Computed values

Ba₄Mo₂S₅O₃ (C2/m, no. 12) | PET-MAD-S 1.6 (machine-learned potential) | volume: 20.9 Å³ per atom
SnGe2 (Pmm2), In substituting for Sn (site 2 of 4), 1 in 8 | r²SCAN | substitution energy: 0.00 eV
Ti3Sn (Pm-3m), Pt substituting for Ti, 1 in 24 | r²SCAN | density of states within about 0.4 eV of the Fermi level: 1.347 states/eV per atom
BiSeBr (bismuth selenobromide) (P3m1, no. 156), freestanding sheet, 2-layer-thick film | rVV10 (remark: doubtful) | ionization potential: 5.86 eV
YSc₅Ni₂Zn₄ (C2/m, no. 12) | PBEsol | longitudinal speed of sound in a polycrystal: 5.141 km/s | transverse speed of sound in a polycrystal: 2.748 km/s | elastic Debye temperature: 351.6 K
BaAuSbTe₃ (P2₁/m, no. 11), (010) face, 8.9-Å-thick slab | r²SCAN | calculated smallest direct gap: 0.937 eV
Hf₂S (dihafnium sulfide) (P6₃/mmc, no. 194), Cd_Hf, substitution level 1/16 | PBEsol | substitution energy: 1.34 eV
Ti₃Ta₂Nb₂Ru₇ (Pm, no. 6), v_Ru⁰ (site 3 of 7), 28-atom simulation cell | BEEF-vdW | density of states within about 0.4 eV of the Fermi level: 0.701 states/eV per atom
Hf₂ZrC₃ (P3̄m1, no. 164), Nb_Zr, dopant: Nb, 12.5% | r²SCAN | lattice constant a: 3.290 Å | lattice constant c: 16.13 Å | mean distance from the doped site to its 6 nearest neighbours: 2.288 Å | change in volume per atom: -0.702 %
Ti₄AgAl₅ (P4/mmm, no. 123), v_Al⁰ (site 1 of 3), 40-atom simulation cell | r²SCAN | density of states within about 0.4 eV of the Fermi level: 0.663 states/eV per atom
BaO (barium oxide) (P6₃/mmc, no. 194), (101̄0) face, 7.8-Å-thick slab | PBEsol | surface energy: 0.45 J/m²
Nb2C, (010) film, about 8 Å thick | HSE06 | calculated band gap: 0.00 eV